Calculated properties

Compound	Case	Functional	Remark	ΔVL on adsorption with respect to the adsorbate-free substrate [eV]
hydrogen-passivated Ge(100)-2×1 surface with a single H on every dimer atom	reacted XeF2 (split into Xe (with no bond to the surface) and 2 × F (on Ge)), surface concentration Γ = 0.78 nm⁻²	r2SCAN on r2SCAN+rVV10 geometries	other products may be lower	0.10
OH-terminated α-cristobalite SiO2(101) bearing 4.9 single Si–OH groups per square nanometer	adsorbed product of the step O-H* + Cu(acac)2 → O-Cu(acac)* + Hacac, surface concentration Γ = 0.61 nm⁻²	r2SCAN on r2SCAN+rVV10 geometries	the product may have lower forms	-0.78
clean monoclinic ZrO2(-111) surface	intact adsorbed Si2H6, surface concentration Γ = 0.75 nm⁻²	r2SCAN on r2SCAN+rVV10 geometries	at best metastable, as a reacted form is lower	0.28
(001)-oriented anatase TiO2 after surface hydroxylation (4.7 × 10¹⁴ terminal OH groups/cm²)	intact adsorbed 1,2,4-triazole, surface concentration Γ = 0.78 nm⁻²	r2SCAN on r2SCAN+rVV10 geometries	the real surface's full reconstruction is left out	-0.38
adsorbate-free β-Si3N4(0001)	intact adsorbed Mo(CO)6, surface concentration Γ = 0.67 nm⁻²	r2SCAN on r2SCAN+rVV10 geometries	the surface is metastable, as it has a lower form; at best metastable, as a reacted form is lower	-0.10
hydroxylated wurtzite ZnO(0001), with 5.6 bridging OH per nm²	adsorbed product of the step O-H* + ZnMe2 → O-ZnMe* + CH4, coverage 0.92 per nm²	r2SCAN on r2SCAN+rVV10 geometries	the slab has an unscreened polarization field; the product may have lower forms	0.97
bare α-Al2O3 (0001) substrate	intact adsorbed HI, surface concentration Γ = 0.73 nm⁻²	r2SCAN on r2SCAN+rVV10 geometries	at best metastable, as a reacted form is lower	-0.52
fluorine-terminated m-HfO2(001) with a bridging F density of 7.6 nm⁻²	intact adsorbed RuO4, surface concentration Γ = 0.95 nm⁻²	r2SCAN on r2SCAN+rVV10 geometries	one of several forms of this termination; the surface is metastable, as it has a lower form	-0.48
fluorinated (111) face of bixbyite-structured Y2O3 carrying 3.1 bridging fluorine atoms per square nanometer	reacted MoO2Cl2 (split into ClMoO2 (on O and Y) and Cl (on Y)), surface concentration Γ = 0.52 nm⁻²	r2SCAN on r2SCAN+rVV10 geometries	other products may be lower	0.42
bare Si(100), with buckled dimers (p(2×2))	reacted WCl5 (split into Cl3W (on Si) and 2 × Cl (on Si)), coverage 0.85 per nm²	r2SCAN on r2SCAN+rVV10 geometries	other products may be lower	0.17
F/AlN(0001) at θ = 0.75 F per surface Al	reacted InMe3 (split into C2H6In (on Al and F) and CH3 (on Al)), surface concentration Γ = 1.00 nm⁻²	r2SCAN on r2SCAN+rVV10 geometries	the slab has an unscreened polarization field; other products may be lower	-0.45
clean GaN(10-10)	intact adsorbed WF6, surface concentration Γ = 1.01 nm⁻²	r2SCAN on r2SCAN+rVV10 geometries	partly dissociated, with a bond stretched by over 18%	0.97
clean Cu2O(111)	reacted AlMe3 (split into CH3Al (on O), CH3 (on O) and CH3CuO (with CuO from the slab, with no bond to the surface)), surface concentration Γ = 0.81 nm⁻²	r2SCAN on r2SCAN+rVV10 geometries	another termination may be more stable; the surface is metastable, as it has a lower form; includes a rearrangement of the slab; other products may be lower	-0.59